Calculated properties

* CrRuFeGa (space group #216): DFT-r2SCAN (remark: doubtful) V/N 13 Å³ per atom
* Ca2AgMg (space group P21/m): DFT-r2SCAN V/N 29 Å³ per atom
* LiNbO3-type ZnGeO3: rigid-ion Morse (force field) V/N 9 Å³ per atom
* Zr2Cu2SiGeP2 (space group #115), 1/1 superlattice: DFT-r2SCAN V/N 15 Å³ per atom